Computed values

At the r²SCAN, of the electrons alone, at long wavelengths level, TlAlCr2O8 [C2/m] shows a refractive index n of 1.925 and a birefringence Δn of 0.117.

At the PBE-D3 level, the zinc ZIF whose ligands have Cl, H and H at positions 2, 4 and 5, respectively shows an index of refraction of 1.352, a static permittivity of 2.08 and a mass density (ρ) of 1.07 g cm⁻³.

According to r²SCAN, of the electrons alone, at long wavelengths, trigonal Bi₂Hg₅Si₄F₃₆ [P3̄] has a refractive index n of 1.575 and a birefringence Δn of 0.004.

According to r²SCAN, of the electrons alone, rhombohedral GaO(OH) [R3m] has a refractive index n of 1.810 and a birefringence Δn of 0.043. As measured, GaO(OH) (orthorhombic, Pnma) has a refractive index of 1.84 (single value).

According to r²SCAN, of the electrons alone, at long wavelengths, fergusonite LuTaO₄ [C2/c] has a refractive index n of 2.099 and a birefringence Δn of 0.121.

According to r²SCAN, of the electrons alone, at long wavelengths, rhombohedral LiSiBO₄ [R3] has a refractive index n of 1.625 and a birefringence Δn of 0.014.

According to PBE-D4, ITW-framework SiGeO₄ with 1 bridging CF₂ groups has an index of refraction of 1.524, a static permittivity of 4.24 and a mass density (ρ) of 2.61 g cm⁻³.

At the r²SCAN, of the electrons alone, at long wavelengths level, orthorhombic K₄ZnBeO₄ [I222] shows a refractive index n of 1.717 and a birefringence Δn of 0.087.

At the PBEsol, of the electrons alone level, cubic CaRuZnH₆ [F4̄3m] shows a refractive index n of 2.566 and a birefringence Δn of 0.000.

According to the DFT code (rVV10), the magnesium ZIF whose ligands have Br, N and N at positions 2, 4 and 5, respectively has an index of refraction of 1.287, a static permittivity of 3.13 and a mass density (ρ) of 1.16 g cm⁻³.

According to PBE-D4, Cd ZIF with CH3 at position 2 and Br at 4 and 5 has an index of refraction of 1.455, a static permittivity of 2.49 and a maximum cavity diameter of 9.88 angstrom.

According to r²SCAN, of the electrons alone, orthorhombic HfSnO₄ [Cmmm] has a refractive index n of 2.044 and a birefringence Δn of 0.131.

According to r²SCAN, of the electrons alone, at long wavelengths, ZnSc2O4 [Fd-3m] has a refractive index n of 2.038 and a birefringence Δn of 0.000.

According to PBE-D4, Zn-ZIF (2-Br, 4-Br, 5-Br) has an index of refraction of 1.539, a static permittivity of 2.70 and a maximum cavity diameter of 9.47 angstrom.

According to PBE-D4, the magnesium ZIF whose ligands have Br, Cl and Cl at positions 2, 4 and 5, respectively has an index of refraction of 1.461, a static permittivity of 2.43 and a maximum cavity diameter of 9.39 angstrom.

According to r²SCAN, of the electrons alone, at long wavelengths, double perovskite Sr2AlTaO6 [Fm-3m] has a refractive index n of 2.004 and a birefringence Δn of 0.000.

According to r²SCAN, of the electrons alone, Ra2SrTeO6 [Fm-3m] has a refractive index n of 1.918 and a birefringence Δn of 0.000.

According to r²SCAN, of the electrons alone, at long wavelengths, CaYAlO4 [I4mm] has a refractive index n of 1.953 and a birefringence Δn of 0.032. Experimentally, CaYAlO4 (I4/mmm) has a refractive index of 1.929 (at 589 nm, greatest principal value).

According to HSE06+D3, of the electrons alone, at long wavelengths, trigonal CdInIO₆ [P321] has a refractive index n of 1.902 and a birefringence Δn of 0.051.

At the PBE-D3 level, Be ZIF with Br at position 2 and H at 4 and 5 shows an index of refraction of 1.462, a static permittivity of 2.33 and a mass density (ρ) of 1.54 g cm⁻³.

At the DFT code (rVV10) level, TON-type SiO2 with 3 S bridges shows an index of refraction of 1.540, a static permittivity of 4.09 and a mass density (ρ) of 2.02 g cm⁻³.